Calculated properties

Si(111), with one H on each top Si atom, etch step (*Si)GeHCl2 + H2O(g) → *SiH + GeHCl2(OH)(g) (H2O breaking the last Ge-Si back bond), 1.15 nm² cell by rev-vdW-DF2//r²SCAN+rVV10 (remark: r2SCAN+rVV10 missed its lab check on barriers) -> E<sub>act</sub> (adsorbed reactants → TS) 1.97 eV, transition-state energy relative to the separated reactants 1.73 eV, transition-state energy relative to the adsorbed products 1.60 eV
α-cristobalite SiO<sub>2</sub>(101) with 4.9 single Si-OH groups per nm², reaction O-TaCl4* + Si2H6 → O-TaHCl3* + SiH2(SiH3)Cl (ligand swap with a co-reactant; following O-H* + TaCl5 → O-TaCl4* + HCl; the grafted Ta is bonded to one O and one OH of the surface), cell cross-section 1.63 nm² parallel to the surface by r²SCAN+rVV10 (remark: not checked against measurements) -> barrier height referenced to the adsorbed state 1.08 eV, transition-state energy relative to the separated reactants 0.63 eV, barrier for the back reaction of the adsorbed products 0.37 eV, overall activation energy, largest rise from any state to a later one, with desorption included 1.16 eV